DFT results

When Sr3SiO5 in I4/mcm is calculated with DFT (PBEsol), the average electronic part of the relative permittivity is 3.558, the direction-averaged n(0) is 1.886 and the birefringence (n_e − n_o) is -0.003. As measured, Sr3SiO5 (P4/ncc) has a refractive index of 1.785 (at 589 nm, least principal value).
When chalcopyrite AgAlSe2 (at p = 0.5 GPa) is calculated with HLE16, the average electronic part of the relative permittivity is 4.895 and the direction-averaged n(0) is 2.212. In the lab, AgAlSe2 (chalcopyrite, I-42d) at ambient pressure shows a refractive index of 2.47.
When rhombohedral Ga3InN4 in #160 is calculated with DFT (PBEsol) (remark: doubtful), the average electronic part of the relative permittivity is 7.171 and the direction-averaged n(0) is 2.678.
When triclinic Sr2SeS5 in #1 is calculated with DFT (PBEsol) (remark: doubtful), the average electronic part of the relative permittivity is 7.414 and the direction-averaged n(0) is 2.723.
We ran AM05 on Mg2SiTe2Se2 in Fmm2 and found that its average electronic part of the relative permittivity is 5.725 and its direction-averaged n(0) is 2.393.
When monoclinic La4S2TeSeH4 in #12 is calculated with DFT (PBEsol), the average electronic part of the relative permittivity is 8.571 and the direction-averaged n(0) is 2.928.
When orthorhombic RbO2Cl in #63 is calculated with DFT (PBEsol), the average electronic part of the relative permittivity is 2.600 and the direction-averaged n(0) is 1.612.
We ran DFT (PBEsol) on tetragonal LiBO2 in #122 and found that its average electronic part of the relative permittivity is 2.966, its direction-averaged n(0) is 1.722 and its birefringence (n_e − n_o) is 0.022.
When CsNaIn2Br4 in P2/m is calculated with BLYP, the average electronic part of the relative permittivity is 3.694 and the direction-averaged n(0) is 1.922.
When orthorhombic SrCaBr4 in #65 is calculated with DFT (r2SCAN), the average electronic part of the relative permittivity is 2.850 and the direction-averaged n(0) is 1.688.
We ran DFT-LDA on trigonal Rb2LiAlH6 in #164 and found that its average electronic part of the relative permittivity is 3.318, its direction-averaged n(0) is 1.822 and its birefringence (n_e − n_o) is 0.050.
We ran DFT (PBEsol) on monoclinic Ag2B2Te2SSe in #5 (remark: doubtful) and found that its average electronic part of the relative permittivity is 10.91 and its direction-averaged n(0) is 3.302.
When rhombohedral NaIrSSe in #160 is calculated with DFT (PBEsol) (remark: doubtful), the average electronic part of the relative permittivity is 11.56 and the direction-averaged n(0) is 3.400.
When BaSrScNbO6 in Cm is calculated with r2SCAN+D3(BJ)-ATM, the average electronic part of the relative permittivity is 4.635 and the direction-averaged n(0) is 2.153.
We ran AK13 on orthorhombic Ba2TiPbO6 in #38 and found that its average electronic part of the relative permittivity is 5.133 and its direction-averaged n(0) is 2.265.
We ran DFT (PBEsol) on InAlS2 in C2 and found that its average electronic part of the relative permittivity is 7.078 and its direction-averaged n(0) is 2.660.
We ran DFT (r2SCAN) on monoclinic Rb2KCu3Cl6 in #12 and found that its average electronic part of the relative permittivity is 2.178 and its direction-averaged n(0) is 1.476.
When Ca4Sc6O13 in I-43m is calculated with DFT (PBEsol), the average electronic part of the relative permittivity is 3.214, the direction-averaged n(0) is 1.793 and the birefringence (n_e − n_o) is 0.000.
We ran DFT (PBEsol) on Ga3B2P5 in R3m (remark: doubtful) and found that its average electronic part of the relative permittivity is 10.62, its Tr(κ_L)/3 at 300 K is 31.58 W m-1 K-1, its κ_L (⊥ c, 300 K) is 35.63 W m-1 K-1, its lattice thermal conductivity in the c direction at 300 K is 23.50 W m-1 K-1, its average κ_L at 300 K (isotopically pure) is 33.30 W m-1 K-1 and its direction-averaged n(0) is 3.258.
When tetragonal YScIn2N4 in #111 is calculated with DFT (r2SCAN), the average electronic part of the relative permittivity is 6.404 and the direction-averaged n(0) is 2.531.
When trigonal ScAgS2 in #164 is calculated with DFT (PBEsol) (remark: doubtful), the average electronic part of the relative permittivity is 12.17 and the direction-averaged n(0) is 3.489.
When tetragonal Cs5AuSOSe in #99 is calculated with r2SCAN+D4, the average electronic part of the relative permittivity is 3.280, the direction-averaged n(0) is 1.811 and the birefringence (n_e − n_o) is 0.120.
When trigonal K2LiInCl6 in #164 is calculated with DFT (PBEsol), the average electronic part of the relative permittivity is 2.824, the direction-averaged n(0) is 1.681 and the birefringence (n_e − n_o) is -0.004.
When SrMg2AsBi in P3m1 (on the lattice of CaMg2AsBi) is calculated with DFT (PBEsol) (remark: doubtful), the average electronic part of the relative permittivity is 11.09 and the direction-averaged n(0) is 3.330.